Simulation summary

According to r2SCAN+U, MnSe2O5 (No. 60) has a hole effective mass along a of 1.4 m0 and a hole effective mass along [001] of 1.6 m0.
At the r2SCAN level, CaHfN2 (No. 166) shows a hole effective mass in the ab plane of 0.41 m0 and a hole effective mass along [001] of 0.96 m0.
According to r2SCAN, NaMnP (No. 129) has a hole effective mass in the ab plane of 0.55 m0 and a hole effective mass along [001] of 19 m0.
According to r2SCAN, NaAuF4 (I4/mcm) has a hole effective mass in the ab plane of 2.9 m0 and a hole effective mass along [001] of 2.9 m0.
According to r2SCAN, InGa2AlS6 (C2/c) has a hole effective mass along a* of 0.56 m0, a mh* along b of 2.8 m0 and a hole effective mass along [001] of 4.5 m0.
At the r2SCAN level, ZnPdP2O7 (No. 74) shows a hole effective mass along a of 0.29 m0, a hole effective mass along [001] of 11 m0 and a mh* along b of 36 m0.
At the r2SCAN level, La2(HPO3)3 (Pnma) shows a mh* along b of 2.7 m0, a hole effective mass along a of 7.3 m0 and a hole effective mass along [001] of 13 m0.
According to r2SCAN+rVV10, YAuSnTe3 (No. 11) has a mh* along b of 0.19 m0, an effective mass of holes in the [10−1] direction of 0.37 m0 and a hole mass 14° off [101] of 1.0 m0.
According to r2SCAN+rVV10, C10H14N2O5 (No. 1) has a hole effective mass along a of 2.7 m0 and a hole mass 8° off [01−1] of 45 m0.
According to r2SCAN, CsRbPbF6 (No. 149) has a hole effective mass in the ab plane of 26 m0 and a hole effective mass along [001] of 13 m0.
According to r2SCAN, AgNpO2(SeO3) (No. 2) has a hole effective mass along a of 35 m0.
According to r2SCAN, RbAu(SO4)2 (No. 2) has an effective mass of holes at 8° to the a-axis of 1.6 m0, a mh* (18° from c) of 6.1 m0 and a hole effective mass mh* at 18° from the b* axis of 14 m0.
At the r2SCAN+rVV10 level, LiHI (No. 71) shows a hole effective mass along [001] of 0.76 m0, a hole effective mass along a of 2.8 m0 and a mh* along b of 3.0 m0.
At the r2SCAN+U level, WMo2O6 (No. 136) shows a hole effective mass in the ab plane of 2.0 m0 and a hole effective mass along [001] of 10 m0.
At the r2SCAN+rVV10 level, Tl2YUS4 (No. 10) shows a mh* along b of 0.24 m0 and an effective mass of holes in the [101] direction of 16 m0.
At the r2SCAN+U+rVV10 level, NiS2O6F2 (No. 147) shows a hole effective mass in the ab plane of 2.0 m0.
According to r2SCAN, Li3GdSb2 (P-3m1) has a hole effective mass in the ab plane of 1.1 m0 and a hole effective mass along [001] of 0.14 m0.
According to r2SCAN, Hg3SnS2F6 (No. 164) has a hole effective mass in the ab plane of 4.3 m0 and a hole effective mass along [001] of 5.2 m0.
According to r2SCAN+rVV10, C24H20BRb (I-42m) has a hole effective mass in the ab plane of 17 m0 and a hole effective mass along [001] of 12 m0.
According to r2SCAN, K2PaNbO6 (No. 99) has a hole effective mass in the ab plane of 1.8 m0.
According to r2SCAN, Ba2FeN2 (No. 12) has a hole effective mass mh* at 4° from the (100) normal of 0.71 m0, a mh* along b of 3.1 m0 and a mh* (4° from c) of 3.2 m0.
At the r2SCAN+rVV10 level, C12H16N2O5 (P-1) shows a hole mass 5° off [1−10] of 11 m0.
According to r2SCAN, CuHgPO4 (C2/m) has a mh* along b of 1.7 m0, an effective mass of holes at 4° to the a-axis of 7.1 m0 and a hole mass 4° off the ab-plane normal of 42 m0.
At the r2SCAN+U level, Li2Fe(CO3)2 (No. 14) shows a hole effective mass along a of 7.8 m0.